monoclinic HfO₂ [P2₁/c, monoclinic], defect pair of lutetium on the hafnium site and copper at an interstitial site, charge 0 by r²SCAN (remark: such values missed their lab check, which had only other elements) => initial-state ΔBE(Hf 4f) vs. defect-free crystal (single atom at r = 3.2 Å from defect center) -0.02 eV, initial-state ΔBE(Hf 4f) vs. defect-free crystal (single atom at r = 3.6 Å from defect center) -0.01 eV